{"compound": "amorphous In-Ga-Zn oxide (In:Ga:Zn = 2:1:3)", "system": "O atom (neighbours Ga at 1.84 Å (which has 4 O), Zn at 2.03 Å (4 O), In at 2.17 Å (6 O), In at 2.20 Å (6 O)), defect-free, quenched sample 3", "method": "r2SCAN", "remark": "not checked against measurements; a learned potential made the glass", "initial-state O 1s binding-energy shift (relative to its element's mean in the defect-free film) [eV]": -0.01}
{"compound": "amorphous In-Zn oxide (In:Zn = 1:1)", "system": "O atom (bonded to 3 In and 1 Zn; 2.50 Å from the defect) at an O vacancy holding two H (charge 0; as two H on metals; the missing O was bonded to 3 In and 1 Zn; nearest metals Zn at 1.9 Å, In at 2.1 Å, In at 2.2 Å, In at 2.8 Å and In at 3.0 Å)", "method": "r2SCAN", "remark": "not checked against measurements; a learned potential made the glass; with the core hole its sign may differ", "initial-state O 1s binding-energy shift (relative to its element's mean in the defect-free film) [eV]": 0.05, "initial-state O 1s binding-energy shift (relative to the same atom without the defect) [eV]": 0.26}
{"compound": "a-In–Ga–Zn–O with cation ratio In:Ga:Zn = 3:2:1", "system": "O atom (bonded to 1 In and 2 Ga; 3.09 Å from the defect) at an O vacancy holding one H (charge -1; as H on metal; the missing O was bonded to 1 In, 1 Ga and 1 Zn; nearest metals In at 1.7 Å, Ga at 1.8 Å, Ga at 2.7 Å, Ga at 3.1 Å and In at 3.7 Å)", "method": "r2SCAN", "remark": "not checked against measurements; a learned potential made the glass; metals trap two of the electrons, and in HSE06 such forms are almost never as stable as charge +1; includes a lasting rearrangement of the glass; without the cell's charged background, about 0.2 eV higher per unit of positive charge; with the core hole its sign may differ", "initial-state O 1s binding-energy shift (relative to its element's mean in the defect-free film) [eV]": -0.55, "initial-state O 1s binding-energy shift (relative to the same atom without the defect) [eV]": -0.20}
{"compound": "amorphous gallium-zinc oxide (1:1 Ga:Zn)", "system": "O atom (bonded to 3 Ga and 1 Zn; to 2 Ga and 1 Zn without the defect; 2.92 Å from the defect) at an O vacancy (charge +2; the missing O was bonded to 2 Ga and 1 Zn; nearest metals Zn at 2.0 Å, Ga at 2.2 Å, Ga at 2.9 Å, Zn at 3.3 Å and Ga at 3.5 Å)", "method": "r2SCAN", "remark": "not checked against measurements; a learned potential made the glass; without the cell's charged background, about 0.2 eV higher per unit of positive charge; with the core hole its sign may differ", "initial-state O 1s binding-energy shift (relative to its element's mean in the defect-free film) [eV]": 0.67, "initial-state O 1s binding-energy shift (relative to the same atom without the defect) [eV]": 0.15}
{"compound": "a-In–Ga–Zn–O with cation ratio In:Ga:Zn = 3:1:2", "system": "O atom (bonded to 1 In, 1 Ga and 1 Zn; 2.63 Å from the defect) at two interstitial H from a split H2 (charge 0; as one H on metal and a hydroxyl; the metals nearest to either H are Zn at 1.6 Å, Zn at 1.9 Å, Ga at 2.3 Å, Zn at 2.5 Å and In at 2.7 Å)", "method": "r2SCAN", "remark": "not checked against measurements; a learned potential made the glass; includes a lasting rearrangement of the glass; with the core hole its sign may differ", "initial-state O 1s binding-energy shift (relative to its element's mean in the defect-free film) [eV]": 0.28, "initial-state O 1s binding-energy shift (relative to the same atom without the defect) [eV]": 0.14}
{"compound": "a-In–Ga–Zn–O with cation ratio In:Ga:Zn = 4:2:3", "system": "O atom (bonded to 2 Ga and 1 Zn; 2.67 Å from the defect) at an O vacancy with one H 2.8 Å away (charge -1; as H on metal; the missing O was bonded to 3 In; the metals nearest to the vacant site are In at 1.9 Å, In at 2.0 Å, In at 2.5 Å, In at 3.1 Å and In at 3.2 Å)", "method": "r2SCAN", "remark": "not checked against measurements; a learned potential made the glass; metals trap two of the electrons, and in HSE06 such forms are almost never as stable as charge +1; without the cell's charged background, about 0.2 eV higher per unit of positive charge; with the core hole its sign may differ", "initial-state O 1s binding-energy shift (relative to its element's mean in the defect-free film) [eV]": 0.24, "initial-state O 1s binding-energy shift (relative to the same atom without the defect) [eV]": -0.12}
{"compound": "amorphous indium-zinc oxide (1:2 In:Zn)", "system": "O atom (bonded to 1 In and 3 Zn; 2.48 Å from the defect) at an O vacancy (charge 0; the missing O was bonded to 1 In and 3 Zn; nearest metals Zn at 1.6 Å, In at 1.6 Å, Zn at 2.2 Å, Zn at 2.8 Å and In at 3.3 Å)", "method": "r2SCAN", "remark": "not checked against measurements; a learned potential made the glass; it may ionize in a larger cell; with the core hole its sign may differ", "initial-state O 1s binding-energy shift (relative to its element's mean in the defect-free film) [eV]": 0.42, "initial-state O 1s binding-energy shift (relative to the same atom without the defect) [eV]": 0.45}
{"compound": "amorphous In-Ga-Zn oxide (In:Ga:Zn = 10:1:1)", "system": "O atom (bonded to 4 In; 3.04 Å from the defect) at an O vacancy holding one H (charge -1; as H on metal; the missing O was bonded to 3 In; nearest metals In at 1.8 Å, In at 2.2 Å, In at 2.2 Å, In at 2.9 Å and In at 3.6 Å)", "method": "r2SCAN", "remark": "not checked against measurements; a learned potential made the glass; it may ionize in a larger cell; metals trap two of the electrons, and in HSE06 such forms are almost never as stable as charge +1; without the cell's charged background, about 0.2 eV higher per unit of positive charge; with the core hole its sign may differ", "initial-state O 1s binding-energy shift (relative to its element's mean in the defect-free film) [eV]": -0.18, "initial-state O 1s binding-energy shift (relative to the same atom without the defect) [eV]": 0.02}
{"compound": "a-In–Ga–Zn–O with cation ratio In:Ga:Zn = 2:3:1", "system": "O atom (bonded to 4 In; to 3 In without the defect; 3.36 Å from the defect) at an O vacancy (charge 0; the missing O was bonded to 2 In, 1 Ga and 1 Zn; nearest metals In at 1.9 Å, Ga at 2.2 Å, Zn at 2.4 Å, In at 2.8 Å and Ga at 3.5 Å)", "method": "r2SCAN", "remark": "not checked against measurements; a learned potential made the glass; with the core hole its sign may differ", "initial-state O 1s binding-energy shift (relative to its element's mean in the defect-free film) [eV]": -0.26, "initial-state O 1s binding-energy shift (relative to the same atom without the defect) [eV]": 0.19}
{"compound": "a-In–Ga–Zn–O with cation ratio In:Ga:Zn = 3:1:1", "system": "O atom (bonded to 4 In; 3.74 Å from the defect) at an O vacancy with one H 2.7 Å away (charge -1; as H on metal; the missing O was bonded to 4 In; the metals nearest to the vacant site are In at 1.9 Å, In at 2.3 Å, In at 2.6 Å, In at 2.7 Å and In at 2.8 Å)", "method": "r2SCAN", "remark": "not checked against measurements; a learned potential made the glass; it may ionize in a larger cell; metals trap two of the electrons, and in HSE06 such forms are almost never as stable as charge +1; without the cell's charged background, about 0.2 eV higher per unit of positive charge; with the core hole its sign may differ", "initial-state O 1s binding-energy shift (relative to its element's mean in the defect-free film) [eV]": 0.03, "initial-state O 1s binding-energy shift (relative to the same atom without the defect) [eV]": -0.12}
{"compound": "amorphous indium-gallium oxide (1:1 In:Ga)", "system": "O atom (bonded to 1 In and 2 Ga; 2.99 Å from the defect) at an O vacancy (charge 0; the missing O was bonded to 3 Ga; nearest metals Ga at 1.4 Å, Ga at 1.9 Å, Ga at 2.3 Å, In at 3.4 Å and Ga at 3.7 Å)", "method": "r2SCAN", "remark": "not checked against measurements; a learned potential made the glass; with the core hole its sign may differ", "initial-state O 1s binding-energy shift (relative to its element's mean in the defect-free film) [eV]": 0.08, "initial-state O 1s binding-energy shift (relative to the same atom without the defect) [eV]": -0.28}
{"compound": "amorphous gallium-zinc oxide (2:1 Ga:Zn)", "system": "O atom (bonded to 2 Ga and 1 Zn; 3.92 Å from the defect) at interstitial H (charge -1; as a hydroxyl; nearest metals Ga at 2.5 Å, Zn at 2.5 Å, Zn at 2.5 Å, Zn at 2.6 Å and Ga at 2.7 Å)", "method": "r2SCAN", "remark": "not checked against measurements; a learned potential made the glass; metals trap two of the electrons; includes a lasting rearrangement of the glass; without the cell's charged background, about 0.2 eV higher per unit of positive charge; with the core hole its sign may differ", "initial-state O 1s binding-energy shift (relative to its element's mean in the defect-free film) [eV]": 0.26, "initial-state O 1s binding-energy shift (relative to the same atom without the defect) [eV]": 0.05}
{"compound": "amorphous indium-zinc oxide (1:5 In:Zn)", "system": "O atom (bonded to 1 In and 3 Zn; 3.71 Å from the defect) at interstitial H (charge -1; as H on metal; nearest metals Zn at 1.6 Å, Zn at 1.7 Å, Zn at 2.9 Å, Zn at 3.2 Å and Zn at 3.2 Å)", "method": "r2SCAN", "remark": "not checked against measurements; a learned potential made the glass; usually not the lowest form at this charge; includes a lasting rearrangement of the glass; without the cell's charged background, about 0.2 eV higher per unit of positive charge; with the core hole its sign may differ", "initial-state O 1s binding-energy shift (relative to its element's mean in the defect-free film) [eV]": 0.51, "initial-state O 1s binding-energy shift (relative to the same atom without the defect) [eV]": 0.04}
{"compound": "amorphous InGaZnO₄ generated with a cooling rate of 270 K/ps", "system": "O atom (bonded to 1 Ga and 3 Zn; 2.98 Å from the defect) at interstitial H (charge -1; as a hydroxyl; nearest metals Zn at 2.3 Å, Zn at 2.4 Å, In at 3.0 Å, Ga at 3.0 Å and In at 3.0 Å)", "method": "r2SCAN", "remark": "not checked against measurements; a learned potential made the glass; metals trap two of the electrons, and in HSE06 such forms are almost never as stable as charge +1; without the cell's charged background, about 0.2 eV higher per unit of positive charge; with the core hole its sign may differ", "initial-state O 1s binding-energy shift (relative to its element's mean in the defect-free film) [eV]": -0.21, "initial-state O 1s binding-energy shift (relative to the same atom without the defect) [eV]": -0.12}
{"compound": "amorphous In-Ga oxide (In:Ga = 3:1)", "system": "O atom (bonded to 4 In; 2.98 Å from the defect) at interstitial H (charge -1; as a hydroxyl; nearest metals In at 2.5 Å, Ga at 2.7 Å, In at 2.8 Å, In at 2.8 Å and In at 3.1 Å)", "method": "r2SCAN", "remark": "not checked against measurements; a learned potential made the glass; metals trap two of the electrons, and in HSE06 such forms are almost never as stable as charge +1; without the cell's charged background, about 0.2 eV higher per unit of positive charge; with the core hole its sign may differ", "initial-state O 1s binding-energy shift (relative to its element's mean in the defect-free film) [eV]": -0.38, "initial-state O 1s binding-energy shift (relative to the same atom without the defect) [eV]": -0.04}
{"compound": "a-In–Ga–Zn–O with cation ratio In:Ga:Zn = 2:1:2", "system": "O atom (bonded to 1 In, 1 Ga and 2 Zn; 3.42 Å from the defect) at interstitial H (charge -1; as a hydroxyl; nearest metals Zn at 2.6 Å, Zn at 2.7 Å, In at 2.7 Å, Ga at 3.0 Å and Zn at 3.2 Å)", "method": "r2SCAN", "remark": "not checked against measurements; a learned potential made the glass; it may ionize in a larger cell; metals trap two of the electrons, and in HSE06 such forms are almost never as stable as charge +1; includes a lasting rearrangement of the glass; without the cell's charged background, about 0.2 eV higher per unit of positive charge; with the core hole its sign may differ", "initial-state O 1s binding-energy shift (relative to its element's mean in the defect-free film) [eV]": 0.09, "initial-state O 1s binding-energy shift (relative to the same atom without the defect) [eV]": 0.02}